Calculated properties

Formula, Space group, Case, Functional, Result
BaSrMnWO6, #216, "(1 0 0) surface plane, MnWO4-terminated, with O beneath, from the bulk band edges", r2SCAN+U, EA 2.91 eV
Ca10Si6F, #121, "(1 1 2) surface plane, Ca-terminated, with Ca2F, Ca and 2 Ca beneath", r2SCAN, vacuum work function 2.72 eV